Relaxed structures from a DFT study of interstitial H near the interface of SiO2 on Si(001) (model 2)

They can include metastable forms and reference structures, such as a clean host or a free molecule. Learned potentials proposed many of the starting structures, and made any amorphous part.

A periodic cell (H7O84Si167, charge +1), relaxed in r2SCAN:
258
Lattice="12.1738 0 0 0 12.1738 0 0.0833 -0.0539 29.9199" pbc="T T T"
H 12.12 8.173 0.051
Si 9.065 6.956 0.228
Si 7.027 10.752 0.54
Si 4.101 5.251 0.675
O 7.849 7.942 0.673
Si 0.938 0.41 0.818
O 8.597 5.583 0.946
H 3.531 1.232 1.124
Si 10.061 3.011 1.095
O 3.865 6.804 1.061
Si 11.167 7.757 1.095
O 2.048 11.425 1.145
Si 4.916 1.763 1.222
Si 0.024 4.099 1.218
Si 10.912 11.646 1.257
Si 7.315 8.851 1.948
O 2.989 9.103 1.889
Si 6.151 0.057 2.214
Si 8.735 4.59 2.24
Si 1.137 2.337 2.295
Si 4.738 3.761 2.374
Si 3.543 7.653 2.417
Si 9.925 1.151 2.483
Si 12.058 6.068 2.464
Si 10.998 9.659 2.465
Si 2.517 10.567 2.456
Si 6.74 4.272 3.539
Si 5.59 8.002 3.51
Si 7.934 0.662 3.637
Si 9.037 9.191 3.622
Si 4.358 11.498 3.616
Si 2.959 3.004 3.681
Si 1.799 6.676 3.705
Si 10.279 5.458 3.824
Si 0.64 10.224 3.829
Si 11.652 1.813 3.874
Si 6.134 6.127 4.898
Si 3.683 1.164 4.976
Si 7.313 2.477 4.992
Si 9.643 7.351 5.044
Si 4.943 9.715 5.017
Si 8.498 10.995 5.019
Si 2.396 4.838 5.051
Si 0.054 12.108 5.129
Si 10.979 3.655 5.159
Si 1.226 8.43 5.167
Si 4.296 5.478 6.308
Si 1.901 0.562 6.417
Si 5.492 1.828 6.351
Si 9.118 3.033 6.425
Si 7.862 6.703 6.404
Si 11.506 7.887 6.431
Si 3.109 9.092 6.402
Si 6.71 10.359 6.405
Si 10.342 11.54 6.403
Si 0.624 4.27 6.487
Si 6.102 0.01 7.739
Si 4.889 3.658 7.715
Si 3.686 7.269 7.745
Si 9.746 1.193 7.761
Si 1.258 2.397 7.77
Si 8.508 4.872 7.763
Si 12.149 6.09 7.816
Si 7.286 8.53 7.767
Si 10.946 9.728 7.78
Si 2.491 10.918 7.772
Si 7.929 0.582 9.109
Si 11.594 1.774 9.116
Si 3.075 3.035 9.114
Si 6.696 4.248 9.122
Si 1.839 6.714 9.121
Si 5.471 7.914 9.13
Si 9.117 9.118 9.121
Si 0.632 10.329 9.113
Si 4.299 11.569 9.12
Si 10.327 5.459 9.152
Si 3.674 1.201 10.491
Si 7.296 2.387 10.462
Si 10.956 3.596 10.459
Si 2.45 4.872 10.453
Si 6.109 6.097 10.473
Si 9.737 7.316 10.486
Si 1.238 8.535 10.509
Si 4.876 9.752 10.489
Si 8.536 10.944 10.487
Si 0.033 12.129 10.508
Si 9.129 2.956 11.805
Si 0.611 4.244 11.786
Si 4.281 5.483 11.81
Si 7.923 6.729 11.846
Si 6.705 10.361 11.834
Si 1.868 0.561 11.877
Si 5.492 1.788 11.862
Si 11.555 7.938 11.851
Si 3.056 9.185 11.873
Si 10.378 11.491 11.865
Si 1.262 2.438 13.141
Si 8.518 4.821 13.08
Si 12.143 6.07 13.121
Si 3.707 7.332 13.143
Si 9.727 1.127 13.195
Si 4.901 3.654 13.165
Si 7.364 8.599 13.215
Si 10.989 9.713 13.328
Si 6.033 12.116 13.252
Si 2.441 10.946 13.358
Si 11.609 1.778 14.448
Si 1.817 6.736 14.376
Si 3.09 3.038 14.508
Si 6.743 4.278 14.498
Si 10.285 5.439 14.452
Si 5.539 7.961 14.513
Si 7.888 0.483 14.565
Si 9.143 9.152 14.71
Si 0.606 10.337 14.771
Si 4.28 11.504 14.76
Si 2.556 4.985 15.695
Si 7.373 2.417 15.779
Si 11.027 3.623 15.755
Si 6.37 6.197 15.81
Si 9.419 7.101 15.881
Si 12.162 0.138 16.027
Si 3.678 1.289 15.977
Si 1.176 8.34 15.972
Si 4.868 9.566 16.118
Si 8.48 10.972 16.159
O 7.898 6.586 16.473
Si 9.367 2.531 17.004
Si 0.644 4.486 16.985
Si 4.245 6.038 17.021
Si 11.509 7.284 17.131
Si 5.59 1.988 17.203
Si 10.107 0.234 17.27
Si 3.223 8.222 17.294
Si 1.805 0.893 17.358
O 12.121 5.842 17.631
Si 6.748 9.954 17.554
O 5.459 3.373 18.064
H 2.168 11.931 18.242
O 6.043 0.854 18.267
H 8.474 4.366 18.339
Si 1.532 2.986 18.519
O 11.357 8.11 18.517
O 8.945 3.559 18.605
Si 4.35 4.4 18.671
O 3.005 8.523 18.899
O 3.009 3.534 18.955
Si 6.011 11.605 19.025
O 9.878 10.158 19.195
O 8.86 7.815 19.402
Si 7.309 8.387 19.353
Si 10.47 11.643 19.445
O 6.287 7.112 19.508
Si 10.257 8.637 19.551
O 4.516 11.382 19.615
O 0.659 2.983 19.885
O 12.044 11.662 19.871
O 4.919 4.929 20.091
Si 8.886 3.224 20.307
O 7.043 11.7 20.281
O 7.912 1.975 20.451
Si 2.942 8.327 20.507
H 7.116 9.197 20.577
O 9.629 0.054 20.704
O 10.383 2.855 20.68
Si 5.392 6.366 20.659
O 2.315 0.027 20.802
Si 8.098 0.463 21.044
O 4.082 7.263 20.989
O 1.448 7.896 20.95
O 10.983 8.653 20.981
Si 3.648 11.277 20.975
O 8.289 4.51 21.051
Si 11.928 2.744 21.181
O 3.245 9.737 21.216
Si 0.744 12.083 21.186
Si 12.203 7.894 21.734
O 0.128 1.291 21.761
O 11.711 6.357 21.801
O 6.32 6.005 21.947
O 4.552 11.738 22.22
O 12.132 3.817 22.341
O 0.655 10.956 22.307
Si 7.332 4.81 22.373
H 7.891 0.423 22.49
O 6.603 3.413 22.761
Si 11.973 5.287 22.973
O 0.12 8.609 23.192
O 8.235 5.251 23.635
Si 12.222 10.187 23.579
O 1.155 5.738 23.696
Si 4.595 0.01 23.771
O 4.972 1.576 23.755
O 10.71 10.732 23.789
Si 6.118 2.637 24.114
O 10.796 5.362 24.056
O 3.136 11.914 24.414
O 5.708 11.391 24.613
O 9.553 3.186 24.712
Si 9.425 4.804 24.657
O 7.344 1.85 24.834
O 8.204 10.656 24.767
O 0.966 10.481 24.883
O 3.238 5.212 25.008
O 5.608 6.351 24.958
O 6.334 8.875 24.952
Si 9.728 11.097 25.026
O 5.498 3.748 25.091
O 9.682 0.545 25.21
Si 1.652 5.388 25.184
Si 6.727 10.391 25.349
Si 8.852 1.919 25.44
Si 4.741 5.099 25.509
Si 2.391 10.975 25.495
O 0.969 3.967 25.605
Si 6.052 7.6 25.886
O 3.325 9.71 25.874
O 9.208 5.442 26.121
O 1.271 6.617 26.172
O 10.303 10.185 26.225
O 2.923 2.469 26.529
O 7.382 7.241 26.729
O 0.457 1.548 26.816
Si 1.383 2.902 26.764
O 4.859 7.907 26.93
O 2.158 11.753 26.887
O 8.797 2.238 27.017
O 6.666 10.542 26.977
O 4.724 5.163 27.124
H 3.621 2.606 27.179
Si 8.27 6.023 27.306
Si 3.731 8.996 27.282
O 12.011 8.495 27.482
Si 1.087 7.425 27.571
Si 11.127 9.87 27.571
Si 0.906 0.225 27.674
O 7.296 4.809 27.777
O 2.42 8.292 27.911
O 12.012 11.201 27.851
O 5.419 2.914 28.081
O 1.157 3.681 28.145
Si 5.76 4.506 28.162
O 5.495 0.294 28.265
O 4.413 10.052 28.318
Si 5.827 10.867 28.358
O 9.287 0.152 28.49
Si 8.882 1.722 28.533
O 9.147 6.596 28.542
O 0.917 6.27 28.712
O 10.004 9.784 28.761
Si 5.861 1.673 29.041
O 1.277 0.741 29.167
O 7.456 1.821 29.28
Si 1.31 4.785 29.293
O 9.878 2.648 29.404
O 5.486 5.123 29.62
Si 9.393 11.094 29.581
O 2.877 4.726 29.759

A periodic cell (H7O84Si167, net moment 1 μB), relaxed in r2SCAN:
258
Lattice="12.1738 0 0 0 12.1738 0 0.0833 -0.0539 29.9199" pbc="T T T"
H 12.128 8.175 0.051
Si 9.073 6.945 0.202
Si 7.032 10.744 0.534
Si 4.114 5.244 0.664
O 7.856 7.93 0.655
Si 0.94 0.405 0.812
O 8.608 5.571 0.921
H 3.534 1.228 1.11
Si 10.067 3.004 1.085
O 3.87 6.796 1.052
Si 11.169 7.75 1.086
O 2.05 11.418 1.136
Si 4.919 1.757 1.214
Si 0.03 4.092 1.214
Si 10.915 11.639 1.252
Si 7.321 8.838 1.933
O 2.991 9.097 1.879
Si 6.152 0.049 2.207
Si 8.739 4.586 2.225
Si 1.139 2.33 2.293
Si 4.742 3.754 2.367
Si 3.545 7.647 2.409
Si 2.518 10.56 2.449
Si 9.927 1.145 2.476
Si 12.059 6.062 2.458
Si 10.998 9.651 2.459
Si 6.745 4.267 3.53
Si 5.593 7.996 3.5
Si 7.936 0.655 3.629
Si 9.036 9.183 3.614
Si 4.357 11.493 3.61
Si 2.962 3 3.676
Si 1.801 6.671 3.697
Si 10.277 5.451 3.816
Si 0.641 10.217 3.822
Si 11.653 1.806 3.871
Si 6.135 6.122 4.891
Si 3.682 1.158 4.973
Si 7.315 2.471 4.985
Si 2.397 4.835 5.045
Si 9.642 7.343 5.038
Si 4.944 9.71 5.01
Si 8.496 10.987 5.013
Si 0.054 12.1 5.126
Si 10.975 3.648 5.154
Si 1.225 8.423 5.162
Si 5.495 1.821 6.345
Si 4.298 5.474 6.302
Si 1.9 0.557 6.416
Si 9.115 3.025 6.424
Si 7.861 6.698 6.401
Si 11.503 7.881 6.426
Si 3.108 9.086 6.394
Si 6.709 10.355 6.402
Si 10.34 11.533 6.4
Si 0.622 4.267 6.477
Si 6.102 0.006 7.741
Si 4.893 3.652 7.707
Si 3.686 7.266 7.74
Si 9.741 1.183 7.763
Si 1.254 2.397 7.764
Si 8.505 4.866 7.761
Si 12.145 6.083 7.812
Si 7.282 8.526 7.765
Si 10.94 9.72 7.777
Si 2.49 10.909 7.769
Si 7.925 0.575 9.121
Si 11.587 1.783 9.113
Si 3.08 3.028 9.1
Si 6.695 4.241 9.124
Si 1.837 6.709 9.111
Si 5.47 7.908 9.131
Si 9.109 9.117 9.124
Si 0.626 10.324 9.106
Si 4.3 11.552 9.12
Si 10.322 5.457 9.152
Si 2.456 4.865 10.436
Si 3.67 1.189 10.476
Si 7.299 2.387 10.473
Si 10.942 3.599 10.47
Si 6.106 6.091 10.475
Si 9.725 7.313 10.485
Si 1.231 8.528 10.5
Si 4.883 9.741 10.502
Si 8.527 10.934 10.504
Si 0.029 12.134 10.491
Si 9.113 2.98 11.84
Si 0.622 4.243 11.766
Si 4.278 5.47 11.806
Si 11.542 7.942 11.839
Si 1.863 0.556 11.861
Si 5.486 1.76 11.85
Si 7.916 6.722 11.855
Si 3.049 9.168 11.868
Si 6.707 10.33 11.875
Si 10.374 11.525 11.854
Si 1.243 2.428 13.123
Si 4.894 3.622 13.141
Si 8.482 4.844 13.135
Si 12.129 6.063 13.093
Si 3.702 7.317 13.146
Si 9.717 1.145 13.216
Si 7.367 8.555 13.265
Si 10.992 9.746 13.293
Si 2.445 10.94 13.339
Si 6.042 12.108 13.268
Si 1.792 6.738 14.36
Si 11.598 1.817 14.462
Si 3.079 3.002 14.474
Si 6.689 4.236 14.522
Si 10.3 5.433 14.457
Si 7.876 0.509 14.6
Si 5.526 7.902 14.554
Si 9.18 9.187 14.701
Si 0.606 10.365 14.746
Si 4.28 11.476 14.757
Si 2.409 4.912 15.637
Si 10.93 3.611 15.803
Si 9.829 7.241 15.818
Si 7.372 2.426 15.853
Si 6.009 6.029 15.882
Si 12.149 0.151 16.011
Si 3.658 1.26 15.958
Si 1.286 8.411 15.95
Si 4.916 9.55 16.133
Si 8.515 10.988 16.164
Si 0.568 4.46 16.976
Si 3.958 5.97 17.023
O 7.263 6.287 16.951
Si 11.729 7.362 17.136
Si 5.54 1.981 17.198
Si 9.315 2.603 17.189
Si 10.106 0.289 17.251
Si 1.79 0.89 17.342
Si 3.251 8.255 17.29
O 0.076 5.893 17.643
Si 6.789 9.968 17.557
H 7.042 6.172 17.885
O 5.266 3.345 18.051
H 2.155 11.929 18.228
O 6.004 0.868 18.283
Si 1.435 2.963 18.521
O 11.427 8.148 18.52
O 9.115 3.36 18.659
Si 4.201 4.379 18.701
O 3.003 8.561 18.892
Si 6.022 11.612 19.024
O 2.859 3.549 19.097
O 9.912 10.17 19.177
O 8.888 7.842 19.405
Si 7.339 8.409 19.364
Si 10.49 11.665 19.407
O 6.327 7.106 19.499
Si 10.294 8.652 19.53
O 4.529 11.358 19.618
O 0.424 2.868 19.786
O 12.06 11.685 19.867
O 4.874 4.956 20.056
Si 8.887 3.201 20.258
O 7.057 11.691 20.276
O 7.872 1.976 20.525
Si 2.951 8.346 20.497
Si 5.396 6.367 20.639
H 7.117 9.184 20.605
O 9.642 0.076 20.662
O 2.327 0.04 20.805
O 1.467 7.893 20.948
Si 8.112 0.463 21.042
O 10.289 2.882 20.993
O 8.226 4.503 20.969
O 4.109 7.298 20.965
O 11.001 8.661 20.974
Si 3.654 11.282 20.972
Si 11.875 2.727 21.215
O 3.237 9.749 21.229
Si 0.752 12.097 21.186
Si 12.216 7.897 21.722
O 0.15 1.29 21.802
O 11.728 6.36 21.792
O 6.299 5.989 21.936
O 4.562 11.742 22.219
O 0.138 3.839 22.285
Si 7.336 4.787 22.309
O 0.668 10.953 22.297
H 7.935 0.335 22.49
O 6.586 3.414 22.756
Si 12.021 5.275 22.94
O 0.13 8.608 23.186
O 8.252 5.227 23.576
Si 12.232 10.186 23.564
O 1.163 5.777 23.71
Si 4.6 0.013 23.766
O 4.962 1.579 23.766
O 10.719 10.73 23.783
O 10.822 5.291 24.006
Si 6.118 2.639 24.103
O 3.143 11.907 24.414
Si 9.432 4.784 24.604
O 5.714 11.395 24.613
O 9.551 3.169 24.711
O 7.337 1.841 24.829
O 8.211 10.638 24.761
O 6.327 8.877 24.945
O 0.969 10.478 24.878
O 3.247 5.209 25.01
O 5.616 6.35 24.957
Si 9.733 11.088 25.016
O 5.506 3.742 25.1
O 9.677 0.531 25.218
Si 1.662 5.396 25.183
Si 6.732 10.39 25.339
Si 8.844 1.908 25.432
Si 4.752 5.096 25.504
Si 2.393 10.969 25.488
O 0.983 3.97 25.601
Si 6.058 7.601 25.88
O 3.324 9.702 25.874
O 9.21 5.45 26.066
O 1.29 6.614 26.189
O 10.31 10.173 26.218
O 2.925 2.451 26.547
O 7.393 7.247 26.718
O 0.462 1.549 26.81
Si 1.389 2.904 26.76
O 4.868 7.907 26.931
O 2.159 11.746 26.883
O 8.787 2.228 27.013
O 6.676 10.538 26.97
O 4.733 5.164 27.121
H 3.635 2.641 27.172
Si 8.287 6.02 27.268
Si 3.739 8.995 27.281
O 12.025 8.496 27.487
Si 1.1 7.426 27.581
Si 11.133 9.868 27.564
Si 0.909 0.224 27.666
O 7.311 4.811 27.754
O 12.01 11.204 27.844
O 2.432 8.294 27.922
O 5.436 2.916 28.075
O 1.153 3.687 28.139
Si 5.777 4.508 28.151
O 5.511 0.294 28.258
O 4.422 10.056 28.312
Si 5.839 10.866 28.35
O 9.288 0.145 28.486
Si 8.886 1.716 28.527
O 9.163 6.584 28.514
O 0.928 6.274 28.726
O 10.009 9.779 28.754
Si 5.871 1.673 29.036
O 1.278 0.739 29.161
O 7.465 1.82 29.286
Si 1.319 4.782 29.293
O 9.888 2.64 29.394
O 5.502 5.121 29.612
Si 9.397 11.088 29.576
O 2.89 4.716 29.746

A periodic cell (H7O84Si167, charge +1), relaxed in HSE06:
258
Lattice="12.1738 0 0 0 12.1738 0 0.0833 -0.0539 29.9199" pbc="T T T"
H 12.119 8.159 0.074
Si 9.058 6.941 0.225
Si 7.038 10.743 0.55
Si 4.119 5.252 0.683
O 7.848 7.922 0.69
Si 0.942 0.401 0.835
O 8.61 5.569 0.954
Si 10.065 3.005 1.107
O 3.907 6.801 1.088
Si 11.157 7.745 1.107
H 3.536 1.224 1.176
Si 4.923 1.753 1.244
Si 0.024 4.094 1.233
O 2.056 11.426 1.17
Si 10.922 11.635 1.282
O 2.999 9.098 1.908
Si 7.322 8.843 1.956
Si 6.165 0.047 2.224
Si 1.14 2.334 2.303
Si 8.746 4.586 2.252
Si 4.752 3.757 2.38
Si 3.557 7.651 2.432
Si 9.936 1.145 2.498
Si 12.056 6.063 2.478
Si 11.004 9.645 2.481
Si 2.526 10.56 2.47
Si 6.75 4.266 3.547
Si 5.602 8.004 3.524
Si 7.944 0.655 3.646
Si 9.041 9.184 3.631
Si 4.371 11.493 3.622
Si 2.968 3.001 3.681
Si 1.804 6.672 3.708
Si 10.283 5.453 3.837
Si 0.647 10.214 3.838
Si 11.662 1.81 3.883
Si 6.144 6.123 4.901
Si 3.692 1.161 4.974
Si 7.322 2.471 4.996
Si 2.404 4.834 5.05
Si 4.953 9.714 5.026
Si 8.506 10.989 5.025
Si 9.649 7.347 5.051
Si 0.061 12.101 5.132
Si 10.986 3.65 5.166
Si 1.235 8.422 5.174
Si 5.501 1.823 6.348
Si 4.305 5.474 6.304
Si 1.911 0.557 6.413
Si 9.125 3.025 6.428
Si 7.868 6.697 6.408
Si 11.513 7.881 6.434
Si 3.118 9.088 6.404
Si 6.719 10.356 6.409
Si 10.35 11.533 6.405
Si 0.633 4.267 6.485
Si 6.109 0.007 7.737
Si 4.899 3.654 7.708
Si 3.696 7.264 7.74
Si 9.753 1.185 7.76
Si 1.27 2.393 7.761
Si 8.515 4.866 7.762
Si 12.156 6.084 7.815
Si 7.292 8.526 7.766
Si 10.952 9.721 7.779
Si 2.498 10.915 7.769
Si 7.934 0.575 9.106
Si 11.605 1.772 9.102
Si 3.09 3.027 9.102
Si 6.703 4.24 9.119
Si 10.332 5.454 9.148
Si 1.851 6.708 9.111
Si 5.479 7.91 9.127
Si 9.12 9.115 9.118
Si 0.638 10.327 9.105
Si 4.307 11.563 9.116
Si 10.967 3.591 10.446
Si 2.466 4.864 10.435
Si 3.682 1.195 10.481
Si 7.304 2.38 10.457
Si 6.117 6.092 10.465
Si 9.738 7.312 10.477
Si 1.244 8.528 10.493
Si 4.885 9.747 10.484
Si 8.539 10.938 10.484
Si 0.038 12.131 10.492
Si 9.143 2.942 11.791
Si 0.631 4.238 11.759
Si 4.293 5.472 11.799
Si 7.925 6.723 11.842
Si 11.556 7.94 11.827
Si 6.708 10.36 11.837
Si 10.379 11.511 11.848
Si 1.873 0.554 11.857
Si 5.502 1.772 11.855
Si 3.06 9.178 11.857
Si 1.257 2.428 13.116
Si 8.546 4.814 13.06
Si 12.154 6.066 13.078
Si 3.701 7.318 13.126
Si 9.725 1.13 13.203
Si 4.917 3.643 13.15
Si 7.377 8.594 13.215
Si 11.001 9.732 13.284
Si 2.442 10.935 13.332
Si 6.047 12.113 13.262
Si 11.612 1.789 14.438
Si 10.333 5.402 14.419
Si 1.802 6.75 14.352
Si 3.102 2.993 14.467
Si 6.795 4.175 14.48
Si 5.513 7.983 14.505
Si 7.886 0.5 14.591
Si 9.174 9.188 14.675
Si 0.604 10.355 14.738
Si 4.272 11.482 14.739
Si 2.459 4.927 15.607
Si 6.597 6.222 15.582
Si 10.964 3.58 15.773
Si 9.546 7.135 15.783
Si 7.409 2.401 15.879
Si 1.155 8.364 15.947
Si 12.151 0.136 15.998
Si 3.659 1.256 15.954
Si 4.88 9.567 16.134
Si 8.504 10.977 16.153
O 7.999 6.652 16.317
H 5.441 5.942 16.794
Si 0.594 4.45 16.955
Si 3.842 6.004 17.144
Si 11.534 7.283 17.124
Si 10.116 0.261 17.24
Si 5.532 1.993 17.19
Si 9.361 2.583 17.199
Si 1.784 0.889 17.334
Si 3.16 8.303 17.299
O 12.166 5.849 17.586
Si 6.755 9.985 17.557
O 5.24 3.396 17.974
H 2.16 11.937 18.223
O 5.955 0.899 18.304
Si 1.431 2.954 18.522
O 11.318 8.056 18.518
O 9.148 3.344 18.657
Si 4.193 4.347 18.753
O 2.967 8.575 18.901
Si 6.002 11.636 19.032
O 2.862 3.506 19.11
O 9.93 10.153 19.156
O 8.819 7.859 19.417
Si 7.267 8.398 19.363
Si 10.5 11.646 19.401
O 6.24 7.123 19.472
Si 10.239 8.632 19.549
O 4.525 11.35 19.634
O 0.403 2.899 19.765
O 12.064 11.69 19.858
O 4.88 4.92 20.084
Si 8.899 3.199 20.26
O 7.063 11.699 20.252
O 7.887 1.973 20.511
Si 2.927 8.335 20.512
O 9.64 0.063 20.636
Si 5.379 6.359 20.639
H 7.035 9.2 20.583
O 2.326 0.008 20.802
O 4.056 7.248 20.95
O 1.434 7.913 20.945
Si 8.12 0.462 21.03
O 10.296 2.876 20.994
O 8.234 4.496 20.966
O 10.966 8.638 20.975
Si 3.655 11.264 20.992
Si 11.882 2.742 21.211
O 3.257 9.725 21.239
Si 0.751 12.096 21.184
Si 12.191 7.9 21.735
O 0.178 1.308 21.775
O 11.725 6.363 21.813
O 6.314 5.998 21.912
O 4.554 11.727 22.235
O 0.142 3.852 22.275
Si 7.342 4.79 22.305
O 0.636 10.965 22.297
H 7.944 0.325 22.475
O 6.58 3.426 22.749
Si 12.016 5.275 22.958
O 0.108 8.627 23.184
O 8.255 5.224 23.57
Si 12.22 10.201 23.575
O 4.976 1.573 23.749
O 1.151 5.773 23.733
Si 4.607 0.01 23.781
O 10.714 10.743 23.809
O 10.813 5.281 24.013
Si 6.11 2.65 24.096
O 3.157 11.913 24.436
Si 9.421 4.792 24.62
O 5.726 11.394 24.617
O 9.54 3.182 24.75
O 7.33 1.869 24.832
O 8.211 10.629 24.79
O 0.98 10.488 24.867
O 3.23 5.231 25.034
O 5.604 6.355 24.966
O 6.322 8.877 24.967
Si 9.726 11.096 25.042
O 5.474 3.749 25.076
O 9.654 0.539 25.226
Si 1.647 5.404 25.211
Si 6.728 10.388 25.36
Si 8.83 1.917 25.454
Si 4.738 5.101 25.509
Si 2.391 10.98 25.502
O 0.973 3.982 25.636
Si 6.042 7.6 25.896
O 3.311 9.715 25.903
O 9.19 5.474 26.071
O 1.266 6.624 26.206
O 10.313 10.192 26.242
O 2.91 2.45 26.554
O 7.368 7.244 26.743
Si 1.383 2.911 26.787
O 0.449 1.565 26.853
O 4.846 7.904 26.935
O 2.138 11.763 26.886
O 8.769 2.212 27.037
O 6.66 10.546 26.987
O 4.737 5.15 27.123
H 3.623 2.623 27.175
Si 8.27 6.024 27.286
Si 3.728 8.995 27.3
O 12.019 8.508 27.512
Si 1.087 7.433 27.598
Si 11.131 9.879 27.588
Si 0.901 0.233 27.69
O 7.303 4.807 27.765
O 2.422 8.293 27.937
O 12.008 11.212 27.871
O 5.429 2.908 28.098
O 1.179 3.694 28.169
Si 5.772 4.498 28.159
O 5.49 0.283 28.293
O 4.423 10.039 28.337
Si 5.83 10.861 28.37
O 9.294 0.154 28.53
O 9.138 6.581 28.539
Si 8.873 1.716 28.554
O 0.916 6.28 28.741
O 10.011 9.79 28.778
Si 5.858 1.665 29.057
O 1.278 0.73 29.187
O 7.45 1.803 29.306
Si 1.314 4.797 29.315
O 9.861 2.65 29.423
O 5.489 5.114 29.616
Si 9.402 11.091 29.605
O 2.871 4.747 29.802
